DFT results

## orthorhombic Ag$_{6}$AlSb (silver aluminum antimonide) (space group Pmm2, No. 25), +2% [010] uniaxial strain
GGA-PBE results
distance from Al to its farthest first-shell neighbor: 3.080 Å
mean transverse normal strain: -0.858 %

## orthorhombic Sc$_{4}$Al$_{3}$N$_{7}$ (scandium aluminum nitride) (space group Immm, No. 71), (001) in-plane biaxial strain of +1.2%
GGA-PBEsol results
distance from Al to its farthest first-shell neighbor: 2.211 Å
perpendicular strain ε$_{⊥}$ along the (001) normal: -0.483 %

## Al2ZrO5 (space group Cmcm)
r²SCAN results
distance from Al to its farthest first-shell neighbor: 2.244 Å

## eta2-AlCu, (100) in-plane biaxial strain of +2.4%
GGA-PBE results
distance from Al to its farthest first-shell neighbor: 3.120 Å
perpendicular strain ε$_{⊥}$ along the (100) normal: -1.461 %

## monoclinic GaAl$_{5}$P$_{6}$ (gallium aluminum phosphide) (space group Cm, No. 8), -2.4% [010] uniaxial strain
GGA-PBEsol results
distance from Al to its farthest first-shell neighbor: 2.370 Å
mean transverse normal strain: 0.614 %

## In3Ga2Al3P8 (space group Cm), -1.5% biaxial strain in the (001) plane
r²SCAN results
distance from Al to its farthest first-shell neighbor: 2.418 Å
perpendicular strain ε$_{⊥}$ along the (001) normal: 0.925 %

## monoclinic Mg$_{3}$Al$_{2}$N$_{4}$ (magnesium aluminum nitride) (space group C2/c, No. 15), (100) in-plane biaxial strain of +1%
GGA-PBE results
distance from Al to its farthest first-shell neighbor: 1.947 Å
perpendicular strain ε$_{⊥}$ along the (100) normal: -1.138 %

## monoclinic Ga$_{5}$AlN$_{6}$ (gallium aluminum nitride) (space group Cm, No. 8), (001) in-plane biaxial strain of +3%
GGA-PBE results
distance from Al to its farthest first-shell neighbor: 1.960 Å
perpendicular strain ε$_{⊥}$ along the (001) normal: -2.082 %